Computed values

Cu (Fm-3m), randomly distributed substitutional Al on Cu sites, 2.9 per 100 lattice sites
functional: DFT-PBEsol
typical nearest-neighbour Al–Al separation: 3.95 Å
typical nearest-neighbor distance from Al to Cu: 2.52 Å
typical nearest-neighbour Cu–Cu separation: 2.51 Å